Sn3Si2CGe4 (100) (Imm2), 4.0-Å-thick slab | PBEsol | ionization energy 4.7 eV
NaNO2 (Imm2), (010) surface, 5.4 Å film | BLYP | ionization energy 6.0 eV
AlAs (aluminum arsenide), (110)-oriented film, ≈14 Å thick, As → N substitution at the outermost As sites | HSE06 | ionization energy 5.0 eV
CdZnSeTe (11-20) (P3m1), 8.5-Å-thick slab | HSEsol | ionization energy 6.0 eV
GaAlSb2 (R3m), (11-20) surface, 4.3 Å film | PBEsol | ionization energy 5.0 eV
PtS2 (platinum disulfide) (P-3m1), two-dimensional crystal, 5-layer slab | r2SCAN | ionization energy 5.4 eV
4H-SiC (P63mc), (10-10) surface, 10.7 Å film, hydrogen-capped | LDA | ionization energy 5.1 eV
WMoSe3Te (C2/m), sheet, 2 layers | r2SCAN+D3(BJ) | ionization energy 4.7 eV
SnSSe (P3m1), sheet, 1 layer | r2SCAN (remark: doubtful) | ionization energy 6.6 eV
InGaN2 (100) (Pmn21), 6.7-Å-thick slab | PBEsol | ionization energy 5.6 eV
SiGe (0001) (R-3m), H-capped slab of thickness 6.5 Å | r2SCAN | ionization energy 5.0 eV
rock-salt lead selenide (110) (Fm-3m), 8.8-Å-thick slab | PBE | ionization energy 4.7 eV
AlBN2 (010) (Pmc21), 20.1-Å-thick slab | HSE06 | ionization energy 6.0 eV
Pb4SnSe5 (R-3m), (010) surface, 4.3 Å film | LDA | ionization energy 4.9 eV
stishovite (silica), (001) surface, 4.0-Å-thick slab | PBE | ionization energy 7.0 eV; vs measured: SiO2 (amorphous): ionisation energy 9.4 eV
Cs2HfS3 (010) (P21/m), 3.9-Å-thick slab | HSE06@PBE | ionization energy 5.3 eV
tetragonal hafnia (100), 9.0-Å-thick slab | WC | ionization energy 5.0 eV
zinc-blende SnGe (110), H-capped slab of thickness 8.6 Å | r2SCAN | ionization energy 4.6 eV
Ge2SiN4 (010) (P21/m), 7.6-Å-thick slab | HSE06@PBE | ionization energy 6.8 eV
WMoTe4 (Cm), two-dimensional crystal, 2-layer slab | LDA (remark: doubtful) | ionization energy 5.1 eV
BiSbS3 (R3m), two-dimensional crystal, 2-layer slab | LDA (remark: doubtful) | ionization energy 6.0 eV
InN (indium nitride), (11-20) surface, 3.6-Å-thick slab | PBE | ionization energy 5.5 eV
Y2ScGaN4 (R3m), (11-20) surface, 8.2 Å film | PBE | ionization energy 3.1 eV
rutile magnesium fluoride (001), 10.8-Å-thick slab | PBE | ionization energy 7.8 eV
Al2PSb (R3m), (11-20) surface, 10.3 Å film | PBEsol | ionization energy 5.0 eV
LiAlS2 (lithium aluminum disulfide) (P3m1), (11-20) surface, 7.5-Å-thick slab | HSE03 | ionization energy 6.7 eV
wurtzite cadmium telluride (11-20) (P63mc), 11.5-Å-thick slab | HSE06@PBE | ionization energy 5.8 eV; vs measured: CdTe (phase not stated): ionisation energy 5.78 eV (photothreshold)
GaSb (gallium antimonide), (110)-oriented film, approximately 9 Å thick | revPBE | ionization energy 4.4 eV
TiGe2O6 (001) (C2), 17.6-Å-thick slab | PBEsol | ionization energy 8.2 eV
quartz-type germania (0001), 7.6-Å-thick slab | PBE0@PBE | ionization energy 10.0 eV
alpha-CsSO2F (Pnma), (010) surface, 12.6 Å film | PBEsol | ionization energy 6.4 eV
InAl2P2As (100) (Imm2), 8.0-Å-thick slab | HSE06@PBE | ionization energy 5.9 eV